Computed values

With r²SCAN, we obtain for Cs3CuS in P63/mmc (on the lattice of Cs3AgS) a mean nearest-neighbour distance of 3.478 Å and a mean distance between the copper site and the 6 closest atoms of 4.281 Å.
With GGA-PBE, we obtain for ordered TiSi0.625Ge0.375 in Pm (uniaxial strain ∥ [010]: +3%, transverse dimensions constant) a mean nearest-neighbour distance of 2.620 Å, a minimum distance from Ti to its nearest neighbors of 2.605 Å and a longest Ti–neighbour distance in the first coordination sphere of 3.124 Å.
Calculations on MnFe6Pt2Pd in P4mm (+1% uniaxial strain along [001], other dimensions held) with GGA-PBEsol yield a mean nearest-neighbour distance of 2.533 Å, a minimum distance from Mn to its nearest neighbors of 2.401 Å and a longest Mn–neighbour distance in the first coordination sphere of 2.403 Å.
Calculations on the calcium lanthanum scandium oxide CaLaScO4 in I4mm (lattice fixed to that of CaLaInO4) with GGA-PBE yield a mean nearest-neighbour distance of 2.145 Å and a mean distance between the scandium site and the 6 closest atoms of 2.111 Å.
Calculations on Pb6S3SeTe2 in C2/m (+1.6% uniaxial strain along [100], other dimensions held) with GGA-PBE yield a mean nearest-neighbour distance of 3.068 Å, a minimum distance from Te to its nearest neighbors of 3.236 Å and a longest Te–neighbour distance in the first coordination sphere of 3.275 Å.
Calculations on zinc-blende BeSe in F-43m (uniaxial strain ∥ [110]: +2%, transverse dimensions constant) with GGA-PBEsol yield a mean nearest-neighbour distance of 2.230 Å, a minimum distance from Be to its nearest neighbors of 2.230 Å and a longest Be–neighbour distance in the first coordination sphere of 2.247 Å.
Calculations on Ba2ZrPbO6 in P4/mmm (+2.4% biaxial strain in the (001) plane, other dimensions held) with GGA-PBEsol yield a mean nearest-neighbour distance of 2.300 Å, a minimum distance from Pb to its nearest neighbors of 2.157 Å and a longest Pb–neighbour distance in the first coordination sphere of 2.167 Å.
Calculations on ordered Sn0.5Ge0.25Si0.25 in Cm (uniaxial strain ∥ [100]: +1.6%, transverse dimensions constant) with GGA-PBE yield a mean nearest-neighbour distance of 2.567 Å, a minimum distance from Si to its nearest neighbors of 2.380 Å and a longest Si–neighbour distance in the first coordination sphere of 2.672 Å.
With GGA-PBE, we obtain for the cobalt sulfide Co3S4 in Fd-3m (+2% biaxial (001) strain at constant perpendicular cell length) a mean nearest-neighbour distance of 2.195 Å, a minimum distance from S to its nearest neighbors of 2.163 Å and a longest S–neighbour distance in the first coordination sphere of 2.287 Å.
With GGA-PBEsol, we obtain for TaMoW2 in F-43m (on the lattice of TaNbW2) a mean nearest-neighbour distance of 2.776 Å and a mean distance between the molybdenum site and the 8 closest atoms of 2.776 Å.
Calculations on HfGe2 in Cmcm (+4.5% shear strain between [010] and [001]) with GGA-PBEsol yield a mean nearest-neighbour distance of 2.638 Å, a minimum distance from Ge to its nearest neighbors of 2.536 Å and a longest Ge–neighbour distance in the first coordination sphere of 2.906 Å.
Calculations on the aluminum indium gallium arsenide Al2InGa3As6 in P31m (+1.6% biaxial (0001) strain at constant perpendicular cell length) with GGA-PBEsol yield a mean nearest-neighbour distance of 2.487 Å, a minimum distance from As to its nearest neighbors of 2.460 Å and a longest As–neighbour distance in the first coordination sphere of 2.642 Å.